DFT results

Hf2NiSi2 (P4/mbm, no. 127), (100) facet, 12.3 Å thick; mBEEF; density of states within about 0.2 eV of the Fermi level: 0.405 states/eV per atom
Ca5Ag4Zn (P4/mmm), (110) surface, 10.3 Å film; HSE06; density of states within about 0.2 eV of the Fermi level: 0.658 states/eV per atom
BaNiGa2 (R-3m, no. 166), (10-10) facet, 3.6 Å thick; PBEsol; density of states within about 0.2 eV of the Fermi level: 1.213 states/eV per atom
PdAg (P-6m2, no. 187); r2SCAN-L; density of states within about 0.2 eV of the Fermi level: 0.478 states/eV per atom; mean Fermi velocity: 6.282 10⁵ m/s
CoPt4Ni (P4/mmm, no. 123), (110) facet, 7.7 Å thick; r2SCAN+rVV10; density of states within about 0.2 eV of the Fermi level: 0.969 states/eV per atom; spin polarisation near the Fermi level: -42.88 %; largest spin moment on one atom: 2.310 μB
Pd8Ag (I4/mmm, no. 139); OFR2; density of states within about 0.2 eV of the Fermi level: 1.790 states/eV per atom
Y2Pt2Sn (P4/mbm, no. 127), (100) facet, 3.8 Å thick; HISS+SOC (remark: doubtful); density of states within about 0.2 eV of the Fermi level: 0.383 states/eV per atom
TiMoAl2 (Imm2, no. 44); r2SCAN+D3(BJ)-ATM (remark: doubtful: the average over energy may be far from the value at the Fermi level itself, and can even change the other way); density of states within about 0.2 eV of the Fermi level: 0.653 states/eV per atom
Rh7Al3 (C2/m); r2SCAN-L; density of states within about 0.2 eV of the Fermi level: 0.746 states/eV per atom
U2Ir2In (P4/mbm, no. 127), (100) facet, 7.6 Å thick; HSE06; density of states within about 0.2 eV of the Fermi level: 0.409 states/eV per atom; spin polarisation near the Fermi level: 34.42 %; largest spin moment on one atom: 2.218 μB
CoPdNi3 (Cm, no. 8); HISS; density of states within about 0.2 eV of the Fermi level: 0.283 states/eV per atom; spin polarisation near the Fermi level: -26.46 %; largest spin moment on one atom: 2.271 μB
Sc2Co3Si (P6_3/mmc, no. 194), (10-10) facet, 12.9 Å thick; r2SCAN; density of states within about 0.2 eV of the Fermi level: 0.925 states/eV per atom
Ti6CN2O3 (C2/m, no. 12), (100) facet, 12.8 Å thick; r2SCAN; density of states within about 0.2 eV of the Fermi level: 0.460 states/eV per atom
LaGa2Al4 (Cmmm, no. 65), (100) facet, 8.5 Å thick; HSE06; density of states within about 0.2 eV of the Fermi level: 0.385 states/eV per atom
Ni4Al (I4/m, no. 87); HSE06; density of states within about 0.2 eV of the Fermi level: 0.521 states/eV per atom
Ti2Ta2Ru3Cu (R3m), (11-20) surface, 6.6 Å film; r2SCAN+D3(BJ)-ATM; density of states within about 0.2 eV of the Fermi level: 0.805 states/eV per atom
PdAu3In2 (C2/m, no. 12), (001) facet, 8.9 Å thick; HSE12s (remark: doubtful); density of states within about 0.2 eV of the Fermi level: 0.267 states/eV per atom
MgCuS2 (P3m1), (11-20) surface, 3.8 Å film; PBEsol; density of states within about 0.2 eV of the Fermi level: 0.744 states/eV per atom
ZrTi2VN4 (R-3m, no. 166), (11-20) facet, 7.5 Å thick; HISS; density of states within about 0.2 eV of the Fermi level: 0.288 states/eV per atom
CoAg2Cu3 (P-3m1, no. 164); PBEsol; density of states within about 0.2 eV of the Fermi level: 0.544 states/eV per atom; spin polarisation near the Fermi level: -44.02 %; largest spin moment on one atom: 1.641 μB
HfPt2Au (P4/mmm), (110) surface, 7.3 Å film; PBEsol; density of states within about 0.2 eV of the Fermi level: 0.400 states/eV per atom
CoNi2Al2 (I4/mmm), (001) surface, 7.2 Å film; HSE06; density of states within about 0.2 eV of the Fermi level: 0.400 states/eV per atom
Ag5Cu, (010) film, about 8 Å thick ({11-20} on the underlying hexagonal axes); r2SCAN; density of states within about 0.2 eV of the Fermi level: 0.278 states/eV per atom
UNiSb2 (P4/nmm, no. 129), (101) facet, 7.7 Å thick; PBEsol+SOC; density of states within about 0.2 eV of the Fermi level: 1.960 states/eV per atom; largest spin moment on one atom: 1.661 μB; largest orbital moment on one atom, in size: 2.363 μB
ZrTiCu, (110) film, about 9 Å thick, with Ag for the outermost Cu; r2SCAN; density of states within about 0.2 eV of the Fermi level: 0.735 states/eV per atom; spin polarisation near the Fermi level: 20.02 %; largest spin moment on one atom: 1.020 μB
Mg2Pd3As2 (C2/m, no. 12), (010) facet, 9.2 Å thick; mTASK; density of states within about 0.2 eV of the Fermi level: 0.385 states/eV per atom
AgAl3 (Pmmn, no. 59), (100) facet, 4.4 Å thick; r2SCAN; density of states within about 0.2 eV of the Fermi level: 0.406 states/eV per atom
Ag5Cu4 (Fmm2), (010) surface, 17.6 Å film; r2SCAN; density of states within about 0.2 eV of the Fermi level: 0.250 states/eV per atom
BaAu3Si (I4mm), (100) surface, 7.0 Å film; PBEsol; density of states within about 0.2 eV of the Fermi level: 0.403 states/eV per atom
Mn2Ga2Sn (P-3m1, no. 164); SOGGA; density of states within about 0.2 eV of the Fermi level: 0.738 states/eV per atom; spin polarisation near the Fermi level: -57.78 %; largest spin moment on one atom: 2.580 μB
Au3Ag2In3 (P63/mcm), (10-11) surface, 11.0 Å film; HSE06; density of states within about 0.2 eV of the Fermi level: 0.282 states/eV per atom
Nb2CoAl3 (P63/mmc), (10-10) surface, 4.4 Å film; WC; density of states within about 0.2 eV of the Fermi level: 0.844 states/eV per atom; spin polarisation near the Fermi level: 7.14 %; largest spin moment on one atom: 0.448 μB